1. a-SiO2 with a surface OH coverage of 4.1 per nm², reaction [CHO2]* + Ru(tmm)(CO)3 → [CHO2]Ru(tmm)(CO)2* + CO (Ru(tmm)(CO)3 = tricarbonyl(trimethylenemethane)ruthenium) at a full inhibitor layer of HCOOH (bound by HCOOH + OH* → CHO2* + H2O; 4.1 per nm²), 1.45 nm² supercell, gas pressure 10 Pa: transition-state theory on rev-vdW-DF2//r2SCAN+rVV10 (remark: not checked against measurements; an unconfirmed saddle; one patch of a glass that a learned potential made; the slab has a lower form; with estimated vibrations) base-10 logarithm of the unimolecular rate constant from the adsorbed state in s⁻¹ at 250 °C -6.2
2. a-HfO2 slab with 6.7 OH per nm² following the reaction MoF6 → MoF5(ads) + F(ads) (one O migrates from the surface onto Mo during relaxation of the product), reaction MoOF5* + H2 → MoHF5(OH)*, 1.19 nm² supercell, gas pressure 10 Pa: transition-state theory on HSE06-D3(BJ)//r2SCAN+rVV10 (remark: not checked against measurements; one patch of a glass that a learned potential made; the precursor's own reaction is doubtful; with estimated vibrations) base-10 logarithm of the unimolecular rate constant from the adsorbed state in s⁻¹ at 250 °C -8.8
3. β-Si3N4(0001) with 6.0 OH and 6.0 NH per nm², reaction O-[C4H12NSi]* + HfCl4 → O-HfCl3* + [C4H12NSi]Cl at a full inhibitor layer of bis(dimethylamino)dimethylsilane (bound by SiMe2(NMe2)2 + H* → SiC4H12N* + C2H7N; 2.0 per nm²), 1.50 nm² cell, gas at 10 Pa: transition-state theory on rev-vdW-DF2//r2SCAN+rVV10 (remark: not checked against measurements; the slab has a lower form; with estimated vibrations) base-10 logarithm of the unimolecular rate constant from the adsorbed state in s⁻¹ at 250 °C -10.4